Calculated properties

Within DFT-PBEsol, an InGaPSb(11-20) slab [R3m] (4.2 Å film) is found to have an electron affinity of 3.74 eV.
Experimentally, Te (P3121) has an ionisation energy of 4.9 eV (photoemission threshold). a trigonal tellurium(0001) slab (11.9 Å film) was studied in HSEsol, where its E_vac − E_VBM equals 5.74 eV.
Within PBE+D3(BJ), TaW2MoS8 [Pmm2] is found to have a density of states within about 0.4 eV of the Fermi energy of 0.216 states/eV per atom.
The Ag_Cu defect (site 3 of 3) in η2-AlCu (1 in 15) was studied in DFT-r2SCAN, where its ΔE_sub equals 0.79 eV.
Within DFT-r2SCAN, the (110) surface of FePtNi2 [Pmmm] (4.2 Å film) is found to have a magnetic moment of 1.31 μ_B/atom.
Within PW91, a B27 titanium monosilicide(010) slab (5.5 Å film) (remark: doubtful: it includes the strain energy of another functional's geometry) is found to have a specific surface energy of 1.93 J/m2.
Within PET-OMat-S (machine-learned potential), the Te_Cd^0 defect (site 3 of 8) in Cd8S4Se3Te [Pm] (32-atom cell, from the pure elements) is found to have an energy of formation of 2.72 eV.
a Ba2MnO3(001) slab [C2/c] (19.0 Å film) was studied in DFT (LDA) (remark: not the ground state), where its electron affinity equals 1.39 eV.
The Si_N defect (next to 3 Al and 1 In) in InAlN2 [Cm] (under +1% of biaxial strain in the (10-10) plane (on the ordered crystal's own axes), 1 in 16) was studied in PBEsol+D3, where its total spin moment ms of the cell equals 1 Bohr magnetons and its largest local magnetic moment (spin contribution) equals 0.346 Bohr magnetons.
WMoGeSi3 [Amm2] was studied in DFT-r2SCAN, where its mean atomic volume equals 13.8 Å3/atom.
Within SevenNet-0 (machine-learned potential), the (001) surface of anatase HfO2 [I41/amd] (13.1 Å film) is found to have a specific surface energy of 1.26 J/m2.
Experiment gives NbSi2 (P6222) a work function of 4.18 eV (298 K). Within DFT-r2SCAN, a C40 niobium disilicide(0001) slab (4.4 Å film) is found to have a WF of 4.33 eV.
Within DFT-PBE, a CeFeCoP2(100) slab [I-4m2] (7.5 Å film) (remark: doubtful) is found to have an average distance from each atom to its closest neighbor of 2.327 Å, a film thickness t from the outermost nuclear positions of 5.985 Å and a closest atom–atom distance of 2.162 Å.
Within DFT-r2SCAN, a free-standing 2D crystal of TiW2SSe5 is found to have an E_mix (reference: Ti3SSe5 and W3SSe5 sheets of the same type) of 30.93 meV atom⁻¹.
Within PBE+D3(BJ), CdI2-type platinum dioxide is found to have an electron effective mass of 0.93 m₀.
a CoCuAl(110) slab [F-43m] (9.8 Å film) was studied in DFT-r2SCAN (remark: doubtful: the cells may differ in a second way, such as a distortion that only some of them made, so their differences needn't come from the stated change), where its WF equals 4.07 eV.
Within DFT-PBE, a sheet of Sr3CaCd4Br16 is found to have an E_vac − E_VBM of 7.38 eV.
A free-standing 2D crystal of gallium(II) sulfide (GaS) [R-3m] (3 layers) was studied in HSE06@PBE, where its electron affinity equals 3.48 eV.
Within DFT-PBEsol, ScV3NiN5 [Amm2] is found to have a crystal density of 3.699 g/cm3, an average distance from each atom to its closest neighbor of 1.810 Å, a lattice parameter a of 3.131 Å, a unit-cell edge length b of 9.766 Å, a lattice parameter c of 9.588 Å and an average distance between V and its 3 nearest neighbours of 1.820 Å.
Within DFT-PBE, a cubic boron nitride(110) slab (16.7 Å film) is found to have an E_vac − E_VBM of 6.70 eV.
The v_O^0 defect (2-fold site) in a sheet of MgH4ZnO4 (20-atom cell) was studied in DFT-PBE, where its thickness between the outermost atoms equals 4.077 Å, its mean outward displacement of first-shell atoms from the defect site equals -0.980 Å and its maximum atomic displacement in the host lattice equals 1.020 Å.
Ge2STe [P21/m] was studied in r2SCAN+rVV10, where its heat of formation equals -0.13 eV per atom.
A free-standing 2D crystal of Sc2Ge2S5 was studied in WC, where its E_vac − E_VBM equals 6.04 eV.
Ga2Al3As5 [Imm2] was studied in vdW-DF2, where its mean atomic volume equals 25.5 Å3/atom.